First-principles data

Sn replacing Ga, plus added H, near the interface of an amorphous Al2O3 layer on amorphous InGaZnO4, 0.6 Å into the amorphous InGaZnO4 from interface 1 by r2SCAN meta-GGA (remark: one site in one model; not checked against measurements) -> hydrogen binding energy (positive when bound, relative to the free atom) for EF at the top of the valence band of amorphous InGaZnO4 4.70 eV, E_bind of H (isolated-atom reference, positive = stable against loss of the atom), EF at mid-gap of amorphous InGaZnO4 3.94 eV, energy released on binding a free H atom, with the Fermi level at the conduction-band minimum of amorphous InGaZnO4 3.19 eV
the aqueous equilibrium [Hf(OH)2(H2O)6]²⁺ + NH2OH ⇌ [Hf(NH2O)(OH)(H2O)5]²⁺ + 2 H2O, ligand, in any protonation state: hydroxylamine by PBE0-D3(BJ)/SMD//B3LYP-D4 with 12 explicit outer waters (remark: not checked against measurements, and ωB97M-V/SMD's mean absolute error on binding constants is 1.8 log units) -> base-10 logarithm of the equilibrium constant at 25 °C 6.8
elemental silicon (Si) (Fd-3m), primary Si recoil, bonded to 4 Si, 144-atom cell at 0 K, kicked along [0.72 1 0.27], 24° from pointing at a bonded neighbour, on a line that passes 1.0 Å from the Si atom 2.1 Å ahead, one trajectory after a recoil of 20.6 eV by r²SCAN molecular dynamics -> PE at 3.82 fs, referenced to the perfect lattice 1.75 eV, PE at 4.81 fs, referenced to the perfect lattice 2.87 eV, PE at 8.03 fs, referenced to the perfect lattice 7.53 eV, PE at 12.13 fs, referenced to the perfect lattice 8.03 eV, PE at 16.86 fs, referenced to the perfect lattice 5.27 eV, PE at 24.34 fs, referenced to the perfect lattice 6.96 eV
aluminium (Al) (Fm-3m), interstitial O paired with Mn substituting for Al, 108-site supercell, 2.06 Å apart, sharing no host neighbours, O beside 3 Al by r2SCAN meta-GGA -> relaxation volume difference ΔΩ_rel (pair minus sum of isolated defects) 3.1 Å³, max. displacement of a matrix atom 0.14 Å, q_Bader(Mn) -0.19 e, nearest Mn–Al separation 2.66 Å, displacement of Mn from the ideal lattice site 0.22 Å, q_Bader(O) -1.76 e